Heusler HfCu2Al (space group Fm-3m), neutral Cu vacancy, 32-atom cell, from the pure elements / GAM / formation energy 0.79 eV
platinum antimonide Pt7Sb (space group Fm-3m), neutral Vac_{Pt} center (next to 10 Pt and 2 Sb), 32-atom supercell, Pt-rich conditions / r2SCAN / formation energy 0.31 eV
barium silicide BaSi2 (space group P4_332), neutral Vac_{Si} center, 24-atom supercell, Si-rich conditions / r2SCAN / formation energy 1.04 eV
hafnium zirconium titanium oxide Hf2ZrTiO8 (space group C2/m), neutral Vac_{O} center (next to 1 Hf, 1 Ti and 1 Zr), 36-atom supercell, referenced to the pure elements / HSE06 (remark: doubtful: it includes the strain energy of another functional's geometry) / formation energy 6.72 eV
TiV4Mo3 intermetallic (space group P4/mmm), neutral Ti_{V} center, 32-atom supercell, referenced to the pure elements / PET-OMAD-S (machine-learned potential) / formation energy 0.15 eV
Ta6WMo (space group I4/mmm), neutral W-on-Mo antisite, 32-atom cell, from the pure elements / r2SCAN+SOC (remark: doubtful: it includes the strain energy of another functional's geometry) / formation energy 0.24 eV
Al8As7Sb (space group Cm), neutral O interstitial, 48-atom cell, from the pure elements / LAK (remark: doubtful: it includes the strain energy of another functional's geometry) / formation energy -1.70 eV
HfMn4Al (space group F-43m), neutral Al vacancy, 24-atom cell, from the pure elements / PET-OMat-S (machine-learned potential) / formation energy 3.59 eV